Computed values

| Crystal | Symmetry | Case | Theory | Theoretical min. direct gap [eV] |
|---|---|---|---|---|
| GaAl2P3 | P3m1 | (11-20) surface, 9.7 Å film | DFT-HSE06 | 1.864 |